Compound	System	Functional	Remark	Nuclear quadrupole coupling constant C_Q of ¹⁷O [MHz]	η (EFG)
amorphous InGaZnO4 of low density (5.53 g/cm³)	O atom (bonded to 3 In and 1 Ga at 1.84 to 2.35 Å), defect-free, quenched sample 3	r2SCAN	such values missed their lab check; a learned potential made the glass	-3.52	0.70